Simulation summary

At the PBEsol on HSE06 geometries level, a Ge_Y center in cubic Y2O3 in Ia-3, No. 206 (charge 0, spin 1/2, on the Y site with 6 O at a mean 2.28 Å, about C3 symmetry, nucleus: Y with 6 O at 2.18 to 2.36 Å, 4.22 Å from the atom with the most spin, mean of 3 alike) (remark: this charge is never the stable one; the isotropic part lacks core polarization) shows an isotropic part of the ⁸⁹Y hyperfine tensor of -0.62 MHz and a ⁸⁹Y uniaxial hyperfine constant (A∥ − a_iso)/2 of -0.09 MHz.